| Crystal | Case | Functional | Remark | Result |
|---|---|---|---|---|
| Bi₂Te₃ | 2D form, bilayer, parallel stacking, Te over Te | HSE06@PBE | - | calculated band gap Eg 1.2 eV |
| ScBiSe₂Te | 2D form | DFT (LDA) | doubtful: it includes the strain energy of another functional's geometry | E_form -0.9 eV/atom |